We ran PBEsol+DMFT on a neutral Mn-on-Ti antisite in Ba3Ti2MnO9 (P-3m1) (45-atom cell) and found that its largest persistent d-electron local moment in the paramagnet is 2.948 Bohr magnetons and its maximum short-time (τ = 0) d-shell moment is 3.156 Bohr magnetons.
We ran PBEsol+DMFT on the point defect V_O (q = 0) (next to 2 Fe) in Sr₃Fe₂GaO₉ (#164) (calculated in a cell of 45 atoms) and found that its largest persistent d-electron local moment in the paramagnet is 3.840 Bohr magnetons and its maximum short-time (τ = 0) d-shell moment is 3.968 Bohr magnetons.
We ran PBEsol+DMFT on CrTiWN₃ (#156) and found that its largest persistent d-electron local moment in the paramagnet is 0.840 Bohr magnetons and its maximum short-time (τ = 0) d-shell moment is 2.086 Bohr magnetons.
We ran PBEsol+DMFT on α-CuP₂O₄H₄ and found that its largest persistent d-electron local moment in the paramagnet is 0.927 Bohr magnetons and its maximum short-time (τ = 0) d-shell moment is 0.970 Bohr magnetons.
We ran PBEsol+DMFT on Ru₄Bi₇Pb (#8) and found that its largest persistent d-electron local moment in the paramagnet is 0.106 Bohr magnetons, its maximum short-time (τ = 0) d-shell moment is 1.447 Bohr magnetons and its quasi-particle mass in units of the bare band mass is 1.099.
When FeIr₃ (#221) is calculated with PBEsol+DMFT, the largest persistent d-electron local moment in the paramagnet is 0.774 Bohr magnetons and the maximum short-time (τ = 0) d-shell moment is 2.010 Bohr magnetons.
We ran PBEsol+DMFT on HfPdGe (#186) and found that its largest persistent d-electron local moment in the paramagnet is 0.029 Bohr magnetons and its maximum short-time (τ = 0) d-shell moment is 0.813 Bohr magnetons.
When the point defect V_Mg (q = 0) in MgRuCo₂C (#123) (calculated in a cell of 30 atoms) is calculated with PBEsol+DMFT, the largest persistent d-electron local moment in the paramagnet is 0.686 Bohr magnetons and the maximum short-time (τ = 0) d-shell moment is 1.529 Bohr magnetons.
We ran PBEsol+DMFT on NbIr3 (Pm-3m) and found that its largest persistent d-electron local moment in the paramagnet is 0.023 Bohr magnetons and its maximum short-time (τ = 0) d-shell moment is 1.691 Bohr magnetons.
When A15 V3Pt (Pm-3n) is calculated with PBEsol+DMFT, the largest persistent d-electron local moment in the paramagnet is 0.288 Bohr magnetons, the maximum short-time (τ = 0) d-shell moment is 1.899 Bohr magnetons and the quasi-particle mass in units of the bare band mass is 1.319.
When a neutral Mo vacancy in MoMnGaC (P63mc) (32-atom cell) is calculated with PBEsol+DMFT, the largest persistent d-electron local moment in the paramagnet is 1.957 Bohr magnetons and the maximum short-time (τ = 0) d-shell moment is 2.624 Bohr magnetons.
We ran PBEsol+DMFT on the point defect Cr_Mo (6-fold site) in HfMoCN (#157) (16.7% Cr-doped) and found that its largest persistent d-electron local moment in the paramagnet is 0.343 Bohr magnetons and its maximum short-time (τ = 0) d-shell moment is 1.927 Bohr magnetons.
When La2Ni4AgP3 (P-4m2) is calculated with PBEsol+DMFT, the largest persistent d-electron local moment in the paramagnet is 0.064 Bohr magnetons and the maximum short-time (τ = 0) d-shell moment is 0.993 Bohr magnetons.
When the point defect V_Mn (q = 0) in Cu3Au-type MnPd₃ (calculated in a cell of 32 atoms) is calculated with PBEsol+DMFT, the largest persistent d-electron local moment in the paramagnet is 4.152 Bohr magnetons and the maximum short-time (τ = 0) d-shell moment is 4.228 Bohr magnetons.
When Co₂Au₁₀In₃Sn (#8) is calculated with PBEsol+DMFT, the largest persistent d-electron local moment in the paramagnet is 1.113 Bohr magnetons, the maximum short-time (τ = 0) d-shell moment is 1.651 Bohr magnetons and the quasi-particle mass in units of the bare band mass is 2.441.
We ran PBEsol+DMFT on the (110) surface of CrMn2Ga (P4/mmm) (4.0 Å film) and found that its largest persistent d-electron local moment in the paramagnet is 4.673 Bohr magnetons and its maximum short-time (τ = 0) d-shell moment is 4.713 Bohr magnetons.
We ran PBEsol+DMFT on the (010) surface plane of PtNi₂ (#63) (11.0 Å slab) and found that its largest persistent d-electron local moment in the paramagnet is 0.601 Bohr magnetons, its maximum short-time (τ = 0) d-shell moment is 1.070 Bohr magnetons and its quasi-particle mass in units of the bare band mass is 2.193.
We ran PBEsol+DMFT on a neutral Ni-on-Cr antisite in CrNiP (P-62m) (27-atom cell) and found that its largest persistent d-electron local moment in the paramagnet is 1.426 Bohr magnetons and its maximum short-time (τ = 0) d-shell moment is 2.419 Bohr magnetons.
When Sb substituting for V in D022 VPt3 (I4/mmm) (1 in 8) is calculated with PBEsol+DMFT, the largest persistent d-electron local moment in the paramagnet is 0.783 Bohr magnetons and the maximum short-time (τ = 0) d-shell moment is 2.030 Bohr magnetons.
We ran PBEsol+DMFT on the point defect Ru_Al in B2 iron monoaluminide (site fraction 1/16) and found that its largest persistent d-electron local moment in the paramagnet is 0.562 Bohr magnetons and its maximum short-time (τ = 0) d-shell moment is 1.755 Bohr magnetons.
When Fe₃Co₈Ni₂ (#12) is calculated with PBEsol+DMFT, the largest persistent d-electron local moment in the paramagnet is 1.915 Bohr magnetons and the maximum short-time (τ = 0) d-shell moment is 2.419 Bohr magnetons.
We ran PBEsol+DMFT on the (110) surface plane of Nb₂CrMn (#225) (6.5 Å slab) and found that its largest persistent d-electron local moment in the paramagnet is 1.685 Bohr magnetons, its maximum short-time (τ = 0) d-shell moment is 2.588 Bohr magnetons and its quasi-particle mass in units of the bare band mass is 2.210.
When the (010) surface plane of La₅CoAu₂ (#55) (12.4 Å slab) is calculated with PBEsol+DMFT, the largest persistent d-electron local moment in the paramagnet is 0.032 Bohr magnetons, the maximum short-time (τ = 0) d-shell moment is 1.407 Bohr magnetons and the quasi-particle mass in units of the bare band mass is 1.010.
We ran PBEsol+DMFT on the point defect Ag_Ir in Ti₂IrAl₃ (#194) (site fraction 1/6) and found that its largest persistent d-electron local moment in the paramagnet is 0.450 Bohr magnetons and its maximum short-time (τ = 0) d-shell moment is 1.685 Bohr magnetons.
We ran PBEsol+DMFT on the point defect Co_V (12-fold site) in LaVOSe₂ (#12) (site fraction 1/6) and found that its largest persistent d-electron local moment in the paramagnet is 2.428 Bohr magnetons and its maximum short-time (τ = 0) d-shell moment is 2.515 Bohr magnetons.
When the point defect Ag_Mn in defect chalcopyrite manganese gallium selenide (site fraction 1/5) is calculated with PBEsol+DMFT, the largest persistent d-electron local moment in the paramagnet is 4.779 Bohr magnetons and the maximum short-time (τ = 0) d-shell moment is 4.803 Bohr magnetons.
We ran PBEsol+DMFT on the point defect As_Ge in Mn₂Ge (#194) (16.7% As-doped) and found that its largest persistent d-electron local moment in the paramagnet is 2.619 Bohr magnetons and its maximum short-time (τ = 0) d-shell moment is 3.002 Bohr magnetons.
When MnCo₂Ni₁₂ (#12) is calculated with PBEsol+DMFT, the largest persistent d-electron local moment in the paramagnet is 3.118 Bohr magnetons and the maximum short-time (τ = 0) d-shell moment is 3.396 Bohr magnetons.
We ran PBEsol+DMFT on the point defect Gd_V in AlB2-type vanadium diboride (site fraction 1/8) and found that its largest persistent d-electron local moment in the paramagnet is 0.183 Bohr magnetons and its maximum short-time (τ = 0) d-shell moment is 1.784 Bohr magnetons.
We ran PBEsol+DMFT on LaNi₂SbC (#63) and found that its largest persistent d-electron local moment in the paramagnet is 0.062 Bohr magnetons, its maximum short-time (τ = 0) d-shell moment is 1.038 Bohr magnetons and its quasi-particle mass in units of the bare band mass is 1.194.
We ran PBEsol+DMFT on the point defect La_Mn (q = 0) in LaMnIn₅ (#123) (calculated in a cell of 28 atoms) and found that its largest persistent d-electron local moment in the paramagnet is 3.286 Bohr magnetons and its maximum short-time (τ = 0) d-shell moment is 3.477 Bohr magnetons.
When HfTa₂Co₄Ge₂Si₂ (#71) is calculated with PBEsol+DMFT, the largest persistent d-electron local moment in the paramagnet is 0.118 Bohr magnetons, the maximum short-time (τ = 0) d-shell moment is 1.389 Bohr magnetons and the quasi-particle mass in units of the bare band mass is 1.252.